Simulation summary

Within harmonic transition-state theory on rev-vdW-DF2, ligand detachment from adsorbed Ir(cyclo[CCHCHCHCH])(cod) to form Ir(cod)* and cyclo[CCHCHCHCH]* on Ir(211) (cod: 1,5-cyclooctadiene) (remark: this method missed its lab check on barriers; no saddle, and the path may rise further) is found to have a log10 of the forward rate coefficient in s⁻¹ at 200 °C of 7.0, a log10 of the forward rate coefficient in s⁻¹ at 300 °C of 8.0, a log10 of the forward rate coefficient in s⁻¹ at 400 °C of 8.7 and a log10(k_rev/s⁻¹) at 300 °C, per site at unit coverages of 4.7.
SiH2F2* → SiH2F* + F* on Co/Si-terminated CoSi(100) was studied in harmonic transition-state theory on RPBE//rev-vdW-DF2 (remark: it probably has a faster way to split), where its log10 of the forward rate coefficient in s⁻¹ at 200 °C equals 5.6, its log10 of the forward rate coefficient in s⁻¹ at 300 °C equals 6.7, its log10 of the forward rate coefficient in s⁻¹ at 400 °C equals 7.5, its log10(k_rev/s⁻¹) at 300 °C, per site at unit coverages equals 8.9 and its log₁₀ of the surface reaction probability per collision from the gas phase at 300 °C equals -4.1.
the reaction Co(iPr-dad)2* → Co(iPr-dad)* + iPr-dad* on Al/Co-terminated CoAl(110) (iPr-dad: 1,4-diisopropyl-1,4-diazabutadiene) was studied in harmonic transition-state theory on rev-vdW-DF2 (remark: this method missed its lab check on barriers; DFT didn't follow the whole path), where its log10 of the forward rate coefficient in s⁻¹ at 200 °C equals 7.5, its log10 of the forward rate coefficient in s⁻¹ at 300 °C equals 8.8, its log10 of the forward rate coefficient in s⁻¹ at 400 °C equals 9.7, its log10(k_rev/s⁻¹) at 300 °C, per site at unit coverages equals -13.7 and its log₁₀ of the surface reaction probability per collision from the gas phase at 300 °C equals 0.0.
Within harmonic transition-state theory on optB88-vdW//rev-vdW-DF2, bromine transfer from adsorbed SiHBr to the Si-terminated (10-11) surface of hexagonal MoSi2 to form adsorbed SiH (remark: the same calculation in rev-vdW-DF2 missed its lab check on barriers) is found to have a log10 of the forward rate coefficient in s⁻¹ at 200 °C of 8.7, a log10 of the forward rate coefficient in s⁻¹ at 300 °C of 9.4 and a log10 of the forward rate coefficient in s⁻¹ at 400 °C of 9.9.
Within harmonic transition-state theory on optB88-vdW//rev-vdW-DF2, surface decomposition of SiBr3I* to SiBr2I* + Br* on the Si termination of NbSi2(10-12) (remark: the same calculation in rev-vdW-DF2 missed its lab check on barriers; only an estimate, as no saddle converged) is found to have a log10 of the forward rate coefficient in s⁻¹ at 200 °C of 8.6, a log10 of the forward rate coefficient in s⁻¹ at 300 °C of 9.3, a log10 of the forward rate coefficient in s⁻¹ at 400 °C of 9.8, a log10(k_rev/s⁻¹) at 300 °C, per site at unit coverages of -3.8 and a log₁₀ of the surface reaction probability per collision from the gas phase at 300 °C of -1.7.
Within harmonic transition-state theory on rev-vdW-DF2, the reaction Ta(NH)Br3* → TaNBr3* + H* on N-terminated ε-TaN(10-11) (remark: this method missed its lab check on barriers) is found to have a log10 of the forward rate coefficient in s⁻¹ at 200 °C of 8.3, a log10 of the forward rate coefficient in s⁻¹ at 300 °C of 9.1, a log10 of the forward rate coefficient in s⁻¹ at 400 °C of 9.7 and a log10(k_rev/s⁻¹) at 300 °C, per site at unit coverages of -1.2.
Within harmonic transition-state theory on RPBE//rev-vdW-DF2, the reaction SiHCl2* → SiCl2* + H* on Si-terminated C49-TiSi2(021) (axes a < c < b) is found to have a log10 of the forward rate coefficient in s⁻¹ at 200 °C of 8.1, a log10 of the forward rate coefficient in s⁻¹ at 300 °C of 9.0, a log10 of the forward rate coefficient in s⁻¹ at 400 °C of 9.6 and a log10(k_rev/s⁻¹) at 300 °C, per site at unit coverages of 6.4.
the surface reaction ZnF(ads) → Zn(ads) + F(ads) on Mo(110) was studied in harmonic transition-state theory on rev-vdW-DF2 (remark: this method missed its lab check on barriers; the saddle is mainly another motion than the bond's breaking), where its log10 of the forward rate coefficient in s⁻¹ at 200 °C equals 12.0, its log10 of the forward rate coefficient in s⁻¹ at 300 °C equals 12.1, its log10 of the forward rate coefficient in s⁻¹ at 400 °C equals 12.2 and its log10(k_rev/s⁻¹) at 300 °C, per site at unit coverages equals 9.5.
Within harmonic transition-state theory on optB88-vdW//rev-vdW-DF2, the surface step CH3C(O)NCH2* + O* → CH3C(O)NCH* + OH* on the (0001) face of ruthenium (remark: the same calculation in rev-vdW-DF2 missed its lab check on barriers) is found to have a log10 k_fwd (s⁻¹ per site, unit coverages) at 200 °C of -3.8, a log10 k_fwd (s⁻¹ per site, unit coverages) at 300 °C of -0.8, a log10 k_fwd (s⁻¹ per site, unit coverages) at 400 °C of 1.3 and a log10(k_rev/s⁻¹) at 300 °C, per site at unit coverages of 5.1.
the reaction CH3C* + O* → CH2C* + OH* on Rh(111) was studied in harmonic transition-state theory on r²SCAN+rVV10//rev-vdW-DF2 (remark: the same calculation in rev-vdW-DF2 missed its lab check on barriers; the slab's lower magnetic state isn't used), where its log10 k_fwd (s⁻¹ per site, unit coverages) at 200 °C equals -2.0, its log10 k_fwd (s⁻¹ per site, unit coverages) at 300 °C equals 0.5, its log10 k_fwd (s⁻¹ per site, unit coverages) at 400 °C equals 2.4 and its log10(k_rev/s⁻¹) at 300 °C, per site at unit coverages equals 4.3.
splitting of CH2NH* into CH2* + NH* on the mixed aluminum/rhodium-terminated RhAl(110) surface was studied in harmonic transition-state theory on RPBE//rev-vdW-DF2, where its log10 of the forward rate coefficient in s⁻¹ at 200 °C equals 2.9, its log10 of the forward rate coefficient in s⁻¹ at 300 °C equals 4.8, its log10 of the forward rate coefficient in s⁻¹ at 400 °C equals 6.1, its log10(k_rev/s⁻¹) at 300 °C, per site at unit coverages equals 3.8 and its log₁₀ of the surface reaction probability per collision from the gas phase at 300 °C equals -8.8.
CHOH* → COH* + H* on the Si-terminated tetragonal WSi2(112) surface was studied in harmonic transition-state theory on optB88-vdW//rev-vdW-DF2 (remark: the same calculation in rev-vdW-DF2 missed its lab check on barriers; the surface itself rearranges), where its log10 of the forward rate coefficient in s⁻¹ at 200 °C equals 2.4, its log10 of the forward rate coefficient in s⁻¹ at 300 °C equals 4.3 and its log10 of the forward rate coefficient in s⁻¹ at 400 °C equals 5.7.